First-principles data

(110)-oriented MoPt4 surface (I4/mmm, No. 139), 3.9 Å thick layer by r2SCAN+SOC → workfunction 5.30 eV
ordered Sn1.25Ge0.75Te (Cm, No. 8) by rVV10 → theoretical band gap 0.00 eV
TaVGe (Pnma, No. 62), zirconium-for-vanadium substitution (Zr_V), x_Zr = 12.5% by DFT-r2SCAN → density of states within about 0.4 eV of the Fermi energy 0.402 states/eV per atom
(100)-oriented CaMg2Cu4 surface (I4/mmm, No. 139), 6.6 Å thick layer by DFT-r2SCAN → workfunction 4.09 eV
SrCu2Al3 (Cmcm), neutral B interstitial, 24-atom cell, from the pure elements by DFT-PBEsol → ΔE_f 1.56 eV
Ca2Cu4AlGe3 (P-4m2, No. 115) by DFT-r2SCAN → lattice parameter a 4.037 Å, c-axis lattice parameter 10.48 Å
(11-20)-oriented ordered In0.75Al0.25P surface (R-3m, No. 166), 3.8 Å thick layer by MS-PBEl (remark: doubtful: it includes the strain energy of another functional's geometry) → γ_surf 0.39 J/m2
gamma-Sn3N4 by DFT (LDA) (remark: doubtful: it includes the strain energy of another functional's geometry) → ΔH_f -0.13 eV per atom